Simulation summary

Fe11Si5 (space group Pm-3m), Os substituting for Fe (Os_Fe) (next to 3 Fe and 5 Si), substituted fraction x = 1/22 by r2SCAN (remark: doubtful) -> cell parameter a 5.624 Å, average distance from the dopant site to its 8 nearest neighbors 2.489 Å, relative variation of the volume per atom 4.862 %
Pd3In2Sb, (110) film, approximately 12 Å thick, indexed in the unit cell of the ordered structure by MS-PBEl -> electronic density of states near the Fermi level (within about 0.2 eV) 0.465 states/eV per atom